DFT results

formula  symmetry  theory  mixing enthalpy (reference states: Bi and Sb, both in space group R3̄m) [meV per atom]
bismuth antimonide  R3m, No. 160  PBEsol  -5.449